Simulation summary

Task: estimate the r2SCAN result for orthorhombic Hg1 S1 Se2 Zn2 (Imm2, #44).
Answer: ΔE_f -0.64 eV atom⁻¹

Task: estimate the PBEsol result for IrIn2 (P4/mmm).
Answer: ΔE_f -0.10 eV atom⁻¹

Task: estimate the WC result for Ag2AuSn2 (P3m1) (remark: doubtful: it includes the strain energy of another functional's geometry).
Answer: ΔE_f -0.01 eV atom⁻¹

Task: estimate the SevenNet-l3i5 (machine-learned potential) result for cubic Ni2 Pb1 Sc1 (Fm-3m, #225).
Answer: ΔE_f -0.34 eV atom⁻¹